{"compound": "Sr4CoN3", "space_group": "Cmmm", "method": "DFT (r2SCAN)", "net magnetic moment μ [μ_B/atom]": 0.00}